## a-InGaZnO4 at a low density of 4.75 g/cm³, O atom (bonded to 1 In and 2 Ga; 3.74 Å from the defect) at interstitial H (charge -1; as a hydroxyl; nearest metals Ga at 2.3 Å, In at 2.6 Å, Zn at 3.0 Å, Ga at 3.1 Å and In at 3.1 Å)
HSE06 on r2SCAN geometries results
remark: such values missed their lab check; a learned potential made the glass; metals trap two of the electrons, and in HSE06 such forms are almost never as stable as charge +1
C_Q(¹⁷O): 5.78 MHz

## SiH adsorbed on the Rh(111) surface
rev-vdW-DF2 results
remark: this method missed its lab check
formation energy relative to SiH4(g) and H2(g): -1.85 eV